compound & symmetry & functional & result \\
\hline
Ti5NiSb3 & P63/mcm & r2SCAN & nearest-neighbour Ti–Ni distance 2.51 Å; Ti–Ti nearest-neighbor distance 2.71 Å; nearest-neighbour Ti–Sb distance 2.78 Å \\
La3Al2I2 & C2/m & r2SCAN+rVV10 & Al–Al nearest-neighbor distance 2.57 Å; nearest-neighbour La–Al distance 3.17 Å; nearest-neighbour La–I distance 3.23 Å \\
Na2 Pb2 S6 U1 & C2/m & r2SCAN+rVV10 & nearest-neighbour U–S distance 2.53 Å; nearest-neighbour Pb–S distance 2.86 Å; nearest-neighbour Na–S distance 2.88 Å \\
Si1 Sn1 Sr2 Zn2 & P-6m2 & r2SCAN & nearest-neighbour Zn–Si distance 2.57 Å; nearest-neighbour Zn–Sn distance 2.57 Å; nearest-neighbour Sr–Zn distance 3.38 Å \\